First-principles data

RuZnSn4 (I4/mcm), neutral Sn-on-Zn antisite, 24-atom cell | HSE06 | density of states within about 0.4 eV of the Fermi energy 0.321 states/eV per atom
Pd3AuZn4 (P4/mmm) | PET-OMat-S (machine-learned potential) | K_0 129 GPa
RuIrCu (P4/nmm), (101)-oriented surface, 10.4 Å thin film | HSE06 | calculated energy band gap 0.00 eV
In₄Al₃N₇ (I4̄m2), lead substitutional on indium (site 1 of 2), with 25% lead | LDA (remark: doubtful) | net magnetic moment of the simulation cell (spin only) 0.126 μ_B | largest local magnetic moment (spin contribution) 0.046 μ_B
TaNbN (P-3m1), (11-20) surface, 9.3 Å film | mBEEF | density of states within about 0.2 eV of the Fermi energy 0.533 states/eV per atom
CdAl4AsP3S (Pm) | MS0 (remark: doubtful: it includes the strain energy of another functional's geometry) | E_mix (ref. CdAl₄P₄S and CdAl₄As₄S, both R3m) 2.290 meV per atom
Ir₂NiCu₂Al₃ (Cmm2), neutral nitrogen interstitial, 32-atom cell, μ_i = μ_i(pure element) | BLYP (remark: doubtful: it includes the strain energy of another functional's geometry) | formation enthalpy 1.61 eV
B2NP (Pmc21), (110) surface, 7.5 Å film | HSE12 | E_vac − E_VBM 5.87 eV
CsGaSe₂ (C2/c), tin substitutional on gallium, site fraction 1/8 | WC (remark: doubtful: it includes the strain energy of another functional's geometry) | ΔE_sub 1.40 eV
BaSr₂Zn (P4mm) | vdW-DF-cx (remark: doubtful: it includes the strain energy of another functional's geometry) | E_f 0.03 eV atom⁻¹
PbGeTeO₆ (P312) | PBEsol | cell volume per atom 13.7 Å³ per atom
TaNbMo₂Co₁₀Al₂ (Imm2) | HSE06 | cell volume per atom 11.8 Å³ per atom
KBiTe2 (R-3m), (11-20) surface, 9.0 Å film | TM (remark: doubtful: it includes the strain energy of another functional's geometry) | surface energy 0.35 J/m^2
Cu₂Te (Cmcm), neutral vacancy on the copper sublattice (11-fold site), cell size N_atoms = 36 | PBEsol+D3 | density of states within about 0.4 eV of the Fermi energy 0.402 states/eV per atom
MAX-phase Ti₂GaN, (101̄0)-oriented surface, 12.9 Å thin film | N12 (remark: doubtful: it includes the strain energy of another functional's geometry) | surface energy 2.69 J/m^2
CoSi (Pnma), (100) surface, 5.3 Å film | HSE06 (remark: doubtful) | E_vac − E_F 4.90 eV; vs measured: CoSi (P213): work function = 4.87 eV (polycrystal)
CsMnInCl₆ (P312), (112̄0)-oriented surface, 6.5 Å thin film | r2SCAN | surface energy 0.15 J/m^2
Nb₃WV₂C₆ (Pm), molybdenum substitutional on niobium (site 3 of 3), site fraction 1/6 | r2SCAN+SOC | ΔE_sub 1.47 eV
langasite-type Ba₃Fe₃Si₂NbO₁₄, germanium substitutional on silicon, site fraction 1/4 | r2SCAN (remark: not the ground state) | a 8.604 Å | length of lattice vector c 5.247 Å | mean distance between the dopant and its 4 nearest neighbours 1.756 Å | relative change in volume per atom 0.757 %
CsYMnBr₆ (P312), (112̄0)-oriented surface, 10.5 Å thin film | LDA | E_vac − E_VBM 5.79 eV
half-Heusler TbPtSb, (110)-oriented surface, 4.6 Å thin film | PET-OMat-S (machine-learned potential) | surface energy 1.04 J/m^2
SrAgSbSe₃ (P2₁/m) | PET-OMat-S+D3(BJ) (machine-learned potential) | E_f -0.80 eV atom⁻¹
MnBiS2Br (C2/m), (100) surface, 18.7 Å film | r2SCAN (remark: not the ground state) | surface energy 0.40 J/m^2
epsilon-FeSi, zinc substitutional on silicon, site fraction 1/16 | r2SCAN | a 4.459 Å | mean distance between the dopant and its 13 nearest neighbours 2.579 Å